| formula | system | theory | As–Si distance for the bond formed in the reaction, in the product [Å] | H–Si distance for the bond formed in the reaction, in the product [Å] |
|---|---|---|---|---|
| Si(001)-(2×1) with SB steps having rebonded edges and H passivation away from the reaction site | reaction AsH3(g) → AsH2* + H* (dissociative adsorption) at two neighbouring rebonded atoms at a step's foot (bare Si and bare Si), 4.73 nm² surface cell | r2SCAN+rVV10 | 2.38 | 1.49 |